First-principles data

Crystal & System & Functional & a_iso(¹¹B) [MHz] & Dipolar hyperfine coupling T of ¹¹B (A∥ = a_iso + 2T) [MHz] & Boron-11 quadrupole coupling constant (QCC) [MHz] & Integrated spin magnetization in the atom's Voronoi volume [electrons] \\
\hline
hexagonal BN & vacancy–hydrogen complex (V_N–H_i), at the measured lattice, charge -1, spin 1/2, about Cs symmetry, nucleus: B with 3 N at 1.42 to 1.46 Å, 2.62 Å from the atom with the most spin, mean of 2 alike & DD-PBE0 on HSE06 geometries & 1.53 & 1.11 & 3.62 & 0.018 \\